{"formula": "rhombohedral Cd3 Mg1 S2 Te2", "sg": "No. 160", "xc": "DFT-PBEsol", "VRH shear modulus G [GPa]": 14.58, "Young's modulus (Voigt–Reuss–Hill average) [GPa]": 39.67, "elastic stiffness constant C11 [GPa]": 70.47, "elastic stiffness constant C12 [GPa]": 36.00, "elastic stiffness constant C13 [GPa]": 33.23, "elastic stiffness constant C33 [GPa]": 79.18}
{"formula": "tetragonal As3 Ga5 P2", "sg": "No. 119", "xc": "DFT-r2SCAN", "enthalpy of formation [eV per atom]": -0.5}